Sr2GdRuO6 (space group P21/c), neutral O interstitial, 40-atom cell, from the pure elements
functional: PBEsol
remark: not the ground state
formation enthalpy: 0.96 eV

tetragonal Mg4AlSn (space group No. 123), neutral Al monovacancy, vs. pure elements, 24 atoms/cell
functional: r2SCAN
formation enthalpy: 0.81 eV

orthorhombic ordered In0.6Ga0.4N (space group No. 44), neutral In monovacancy (site 2 of 2), vs. pure elements, 30 atoms/cell
functional: PBEsol
formation enthalpy: 6.09 eV

triclinic NiBiAsO5 (space group No. 2), neutral Ni-on-As antisite defect, vs. pure elements, 32 atoms/cell
functional: HSE06
formation enthalpy: 5.33 eV

La3LuO6 (space group Pm), neutral O vacancy (site 2 of 6), 30-atom cell, from the pure elements
functional: r²SCAN+D3(BJ)
formation enthalpy: 7.10 eV

rhombohedral Hf4MoC5 (space group No. 166), neutral Hf monovacancy (site 2 of 2), vs. pure elements, 30 atoms/cell
functional: r²SCAN+SOC
remark: doubtful: it includes the strain energy of another functional's geometry
formation enthalpy: 9.51 eV

Sn3Ge3Si (space group Cm), neutral Ge-on-Si antisite (site 1 of 2), 42-atom cell, from the pure elements
functional: r2SCAN
formation enthalpy: -0.20 eV

orthorhombic InAl5P6 (space group No. 21), neutral P monovacancy (next to 4 Al), vs. pure elements, 24 atoms/cell
functional: HSE06
remark: doubtful: it includes the strain energy of another functional's geometry
formation enthalpy: 4.62 eV

tetragonal Cu14ZnIn (space group No. 123), neutral H in an interstitial position, vs. pure elements, 32 atoms/cell
functional: r²SCAN+SOC
remark: doubtful: it includes the strain energy of another functional's geometry
formation enthalpy: 0.35 eV

monoclinic TaVMo8Si6 (space group No. 5), neutral Si monovacancy (next to 8 Mo and 2 Si), vs. pure elements, 32 atoms/cell
functional: r2SCAN
formation enthalpy: 2.35 eV

trigonal Ti2Sn2SSe7 (space group No. 156), neutral Se monovacancy (site 3 of 7), vs. pure elements, 36 atoms/cell
functional: HSE06+D3(BJ)
remark: doubtful: it includes the strain energy of another functional's geometry
formation enthalpy: 1.70 eV

trigonal Hg5ZnS6 (space group No. 156), neutral S monovacancy (site 6 of 6), vs. pure elements, 36 atoms/cell
functional: r2SCAN
formation enthalpy: 1.23 eV